PBEsol predicts that the (11-20) surface of Li4NCl [R-3m] (5.4 Å film) has a surface energy of 0.56 J/m2.
r2SCAN predicts that Al₃Cu₄ (11-20) [No. 166] (thickness t = 4.0 Å) (remark: doubtful: it includes the strain energy of another functional's geometry) has a surface energy of 1.36 J/m2.
PBEsol gives TiLa₂MgO₆ (11-20) [No. 148] (thickness t = 11.1 Å) a surface energy of 1.08 J/m2.
MACE-MPA-0 (machine-learned potential) gives stannic oxide (0001) [No. 154] (thickness t = 8.4 Å) a surface energy of 0.30 J/m2.
PET-MAD-S 1.6 (machine-learned potential) gives gold (111) (thickness t = 16.5 Å) a surface energy of 0.83 J/m2. In the lab, Au (Fm-3m) shows a mean surface energy of 1.37 J/m² (measurement temperature uncertain).
PBE predicts that the (11-20) surface of PbHCl [P63/mmc] (3.9 Å film) (remark: doubtful: it includes the strain energy of another functional's geometry) has a surface energy of 0.07 J/m2.
LAK predicts that TaAgK₂S₄ (010) [No. 70] (thickness t = 13.5 Å) (remark: doubtful: it includes the strain energy of another functional's geometry) has a surface energy of 0.24 J/m2.
PET-OMat-S (machine-learned potential) gives ordered Na₀.₅Li₀.₅Ga₄ (010) [No. 12] (thickness t = 4.2 Å) a surface energy of 0.49 J/m2.